Q: What does DFT (r2SCAN) give for TiN (Fm-3m) (in tension along [221], other stresses relaxed) (remark: past the first instability in r2SCAN)?
A: The minimum Ti–N distance at maximum stress among atoms that are neighbors in the unstrained crystal is 2.01 Å and the largest separation of initially neighbouring titanium and nitrogen atoms at the highest stress reached is 2.42 Å.

Q: What does PBE0-D3(BJ) give for gaseous Ti(NiPr2)4?
A: The min. d(Ti-N) (central atom–ligand) is 1.928 Å, the longest Ti–N coordination distance at the Ti center is 1.939 Å, the intrinsic atomic orbital (IAO) charge of the central Ti atom is 1.33 e and the QTAIM charge on the central Ti is 2.12 e.

Task: estimate the ωB97X-D3(BJ) result for gaseous Ti(NEtMe)3⁺ (singlet, rearranged, cation of: tris(ethylmethylamido)titanium).
Answer: minimum Ti-N distance 1.839 Å

Task: estimate the ωB97X-D3(BJ) result for gaseous Ti(NH2)3(NMe2)⁻ (doublet, anion of: triamido(dimethylamido)titanium).
Answer: shortest center-to-ligand Ti-N distance 1.996 Å, maximum Ti–N distance (central atom to ligand) 2.005 Å, minimum bond angle θ(N–Ti–N) 105 deg and largest N–Ti–N bond angle 117 deg

Task: estimate the ωB97X-D3(BJ) result for gaseous Ti(NH2)2(NMe2)2⁻ (doublet, anion of: diamidobis(dimethylamido)titanium).
Answer: shortest center-to-ligand Ti-N distance 1.996 Å, maximum Ti–N distance (central atom to ligand) 2.004 Å, minimum bond angle θ(N–Ti–N) 105 deg and largest N–Ti–N bond angle 115 deg

Q: What does ωB97X-D3(BJ) give for gaseous Ti(NH2)2(NMe2)2 (name: diamidobis(dimethylamido)titanium)?
A: The shortest center-to-ligand Ti-N distance is 1.875 Å, the maximum Ti–N distance (central atom to ligand) is 1.906 Å, the minimum bond angle θ(N–Ti–N) is 107 deg and the largest N–Ti–N bond angle is 113 deg.

Task: estimate the PBE0-D3(BJ) result for gaseous Ti(NMe2)3(iPr-amd) (iPr-amd: N,N'-diisopropylacetamidinato).
Answer: min. d(Ti-N) (central atom–ligand) 1.889 Å, longest Ti–N coordination distance at the Ti center 2.236 Å, intrinsic atomic orbital (IAO) charge of the central Ti atom 1.34 e and QTAIM charge on the central Ti 2.16 e

Q: What does PBE0-D3(BJ) give for gaseous Ti(NMe2)3(dmp) (dmp: 3-dimethylaminopropyl)?
A: The min. d(Ti-N) (central atom–ligand) is 1.907 Å, the longest Ti–N coordination distance at the Ti center is 2.515 Å, the d(Ti-C), centre to ligand is 2.134 Å, the intrinsic atomic orbital (IAO) charge of the central Ti atom is 1.30 e and the QTAIM charge on the central Ti is 2.07 e.

Q: What does PBE0-D3(BJ) give for gaseous [Ti(NCO)4]2?
A: The min. d(Ti-N) (central atom–ligand) is 1.869 Å, the longest Ti–N coordination distance at the Ti center is 2.181 Å, the intrinsic atomic orbital (IAO) charge of the central Ti atom is 1.47 e, the QTAIM charge on the central Ti is 2.31 e and the M···M distance (M = central atom) is 3.400 Å.

Task: estimate the PBE0-D3(BJ) result for gaseous Ti(NMe2)4(PH3).
Answer: min. d(Ti-N) (central atom–ligand) 1.888 Å, longest Ti–N coordination distance at the Ti center 1.916 Å, d(Ti-P), centre to ligand 3.994 Å, intrinsic atomic orbital (IAO) charge of the central Ti atom 1.32 e and QTAIM charge on the central Ti 2.12 e

Q: What does ωB97X-D3(BJ) give for gaseous TiH(NHMe)3⁺ (doublet, rearranged, cation of: hydridotris(methylamido)titanium)?
A: The minimum Ti-N distance is 1.856 Å.